Simulation summary

Calculations on CaLaCuTe3 in Cmcm with r²SCAN with spin–orbit coupling yield a valence-band spin splitting of 0.00 meV, a coefficient α of the SOC-induced valence-band spin splitting of 0.00 eV Å, a SOC-induced conduction-band spin splitting of 0.00 meV and a spin-splitting parameter α of the conduction band of 0.00 eV Å.

With r²SCAN with spin–orbit coupling, we obtain for FrTa(PO4)2 in C2/m a valence-band spin splitting of 0.00 meV, a coefficient α of the SOC-induced valence-band spin splitting of 0.00 eV Å, a SOC-induced conduction-band spin splitting of 0.00 meV and a spin-splitting parameter α of the conduction band of 0.00 eV Å.

Calculations on La2TiNbN5 in Cmc21 with r²SCAN with spin–orbit coupling yield a valence-band spin splitting of 4 meV and a SOC-induced conduction-band spin splitting of 0.00 meV.

Calculations on Rb3HTe2O8 in C2/m with r²SCAN with spin–orbit coupling yield a valence-band spin splitting of 0.00 meV, a coefficient α of the SOC-induced valence-band spin splitting of 0.00 eV Å, a SOC-induced conduction-band spin splitting of 0.00 meV and a spin-splitting parameter α of the conduction band of 0.00 eV Å.

With r²SCAN with spin–orbit coupling, we obtain for Rb2Y4Cu4S9 in C2/m a valence-band spin splitting of 0.00 meV, a coefficient α of the SOC-induced valence-band spin splitting of 0.00 eV Å, a SOC-induced conduction-band spin splitting of 0.00 meV and a spin-splitting parameter α of the conduction band of 0.00 eV Å.

With r²SCAN with spin–orbit coupling, we obtain for C14H12N2O5 in P-1 a valence-band spin splitting of 0.00 meV, a coefficient α of the SOC-induced valence-band spin splitting of 0.00 eV Å, a SOC-induced conduction-band spin splitting of 0.00 meV and a spin-splitting parameter α of the conduction band of 0.00 eV Å.

With r²SCAN with spin–orbit coupling, we obtain for Cs2PdF4 in P4/mmm a valence-band spin splitting of 0.00 meV, a coefficient α of the SOC-induced valence-band spin splitting of 0.00 eV Å, a SOC-induced conduction-band spin splitting of 0.00 meV and a spin-splitting parameter α of the conduction band of 0.00 eV Å.

Calculations on K3La2AcTe6 in C2/m with r²SCAN with spin–orbit coupling yield a valence-band spin splitting of 0.00 meV, a coefficient α of the SOC-induced valence-band spin splitting of 0.00 eV Å, a SOC-induced conduction-band spin splitting of 0.00 meV and a spin-splitting parameter α of the conduction band of 0.00 eV Å.